Calculated properties

According to r2SCAN+rVV10//rev-vdW-DF2, the reaction HI* → H* + I* on Ru(0001) precovered with 1.3 dmpd per nm² (1.59 nm² cell, dmpd: 2,4-dimethylpentadienyl) (remark: the same calculation in rev-vdW-DF2 missed its lab check on clean surfaces' barriers; any barrier to entering the layer is left out; the saddle is mainly another motion than the bond's breaking) has an energy of the transition state relative to the gas-phase reactant of -0.61 eV.